Simulation summary

ordered Sc0.25In0.25Al0.25Ga0.25N (Pm) by PBE → mean electronic dielectric constant ε_∞ 6.251
ordered InSe0.5S0.5 (P-6m2), Bi_{Se} defect, 1/8 substitution by PBE+D3(BJ) (remark: doubtful: the moment doesn't fit the electron count, so bands are partly filled on this k-mesh) → calculated electronic gap between occupied and empty levels 0.000 eV
gamma-TeO2 (P212121), (001) surface, 8.8 Å film by PBE → E_vac − E_CBM 4.1 eV
intermetallic Fe3Ni2, (110) slab, approximately 8 Å thick, {321} in cubic notation, with manganese replacing the outermost iron by PBE → calculated E_g 0.0 eV
ordered Mg0.25Zn0.75S0.5Se0.5(11-20) surface (P3m1), 8.0 Å slab by PBE → average nearest-neighbour interatomic distance 2.368 angstrom, slab thickness between the outermost nuclei 6.768 angstrom, closest atom–atom distance 2.269 angstrom
TiWSi4 (F222), (110) surface, 4.0 Å film by PBEsol → electron work function 4.3 eV
InAlPSb (P3m1) by PET-OMat-S (machine-learned potential) → elastic stiffness coefficient c44 19.67 GPa
MnAu2 (I4/mmm), (001) surface, 8.7 Å film by PET-OMat-S (machine-learned potential) → E_surf 1.2 J/m^2